Calculated properties

With r2SCAN meta-GGA, we obtain for a (110)-oriented film of Ag2InY (≈10 Å thick, Ag → Cu substitution at the outermost Ag sites) a vacuum work function of 3.49 eV. Calculations on the (100) surface of RuSi2Ti2 (space group P4/mbm, tetragonal) (12.3 Å thick) with r2SCAN meta-GGA yield a surface energy γ of 2.40 J m-2. With HSE06 hybrid DFT, we obtain for the (001) surface of HfPd2Pt (space group Cmcm, orthorhombic) (6.9 Å thick) a vacuum work function of 5.05 eV. With HSE06 hybrid DFT, we obtain for the (11-20) surface of Al2As2BP (space group P3m1, trigonal) (3.7 Å thick) a calculated direct band gap of 1.534 eV. Calculations on a neutral Zr vacancy defect (VZr) (next to 2 C and 4 N) in CNNbZr (space group Pmm2, orthorhombic) (32-atom host supercell) with r2SCAN meta-GGA yield a near-Fermi-level density of states (DOS, window half-width ≈ 0.4 eV) of 0.315 states/eV per atom. Calculations on a (001) film of Ta2W (about 10 Å thick, with V for the outermost Ta) with HSE06 hybrid DFT yield a calculated bandgap energy of 0.00 eV. With GAM, we obtain for Mg2Pb3S3Se2 (space group C2/m, monoclinic) a calculated widest gap in the density of states around E_F of 0.984 eV and a calculated occupied-unoccupied gap of 0.984 eV. Calculations on a neutral Al vacancy in Ga6Al2As7Sb (space group Pmm2) (32-atom cell) with r2SCAN meta-GGA (remark: doubtful: the moment doesn't fit the electron count, so bands are partly filled on this k-mesh) yield a M_tot per cell of 1.886 μ_B and a maximum local spin moment of 0.205 μ_B.